Q: What does ωB97M-V//PBE0-D3(BJ) give for the gas-phase reaction NbCl5 + H2 → NbHCl4 + HCl (remark: not checked against measurements)?
A: The enthalpy of activation at 298 K (one step, relative to separated reactants) is 108.8 kJ/mol, the ΔG^‡ at 298 K, 1 bar for one step, referenced to isolated reactants is 142 kJ/mol, the ΔG^‡ at 500 K, 1 bar for one step, referenced to isolated reactants is 165 kJ/mol and the ΔG^‡ at 700 K, 1 bar for one step, referenced to isolated reactants is 190 kJ/mol.

Task: estimate the LDA result for Sr-doped tetragonal (P42/nmc) ZrO2 with Sr on 3.12% of cation sites and compensating vacancies on 1.56% of O sites (epitaxially strained to the (111) plane of the polar phase at -1% biaxial strain, in its own lowest-energy orientation, single Zr31SrO63 SQS) (remark: the same calculation in r2SCAN+rVV10 missed its lab check; functionals disagree widely).
Answer: mean static relative permittivity at constant strain 42.9, out-of-plane static dielectric constant (constant strain, fourfold axis ~55° from the surface normal) 50.4, smallest principal component of the clamped static dielectric tensor 22.7, intermediate principal static κ at fixed strain 41.9 and highest principal component of the static clamped-strain permittivity 64.1

Task: estimate the r²SCAN + a Boltzmann size-effect model result for Rh3Sc (Pm-3m) (single-crystalline, (001) top surface, I ∥ [100], specularity parameter p = 0 at all surfaces) (remark: not checked against measurements; its bulk resistivity comes from a calculation that missed its lab check).
Answer: resistivity of a 5 nm wide square wire at 295 K 31.2 micro-ohm cm, resistivity of a 10 nm wide square wire at 295 K 22.6 micro-ohm cm and resistivity of a 20 nm wide square wire at 295 K 18.2 micro-ohm cm

Task: estimate the r²SCAN result for an O vacancy with one extra H atom near the interface between (001)-oriented bixbyite In2O3 and an amorphous Al2O3 overlayer (in the amorphous Al2O3, 0.1 Å away from interface 1) (remark: one site in one model; a metastable level in HSE06; the passivant doesn't stay bonded at the defect; the same calculation in HSE06 missed its lab check).
Answer: +2/+1 ionization level above the VBM of bixbyite In2O3 1.63 eV